DFT results

Within r2SCAN+rVV10, the reaction Hf(NEtMe)4 → Hf(NEtMe)3* + NEtMe* (Hf(NEtMe)4 = tetrakis(ethylmethylamido)hafnium) on bare WC(0001), W termination (lateral cell area: 0.88 nm²) (remark: crowded by its periodic images) is found to have a Hf-N distance at the transition state (a bond that the reaction breaks) of 2.58 Å and a lower bound on the transition state's imaginary frequency of 185 cm-1.

Within r2SCAN+rVV10, the reaction Hf(NMe2)4 → Hf(NMe2)3* + NMe2* (Hf(NMe2)4 = tetrakis(dimethylamido)hafnium) on bare cubic TaN(100), distorted (lateral cell area: 1.54 nm²) (remark: a structure isn't fully relaxed; the ideal slab's distortion is peculiar to this cell) is found to have a Hf-N distance at the transition state (a bond that the reaction breaks) of 3.63 Å and a lower bound on the transition state's imaginary frequency of 116 cm-1.

The reaction Hf(NEtMe)4 → Hf(NEtMe)3* + NEtMe* (Hf(NEtMe)4 = tetrakis(ethylmethylamido)hafnium) on clean NiAl(110) (lateral cell area: 0.92 nm²) was studied in r2SCAN+rVV10 (remark: crowded by its periodic images), where its Hf-N distance at the transition state (a bond that the reaction breaks) equals 3.02 Å and its lower bound on the transition state's imaginary frequency equals 124 cm-1.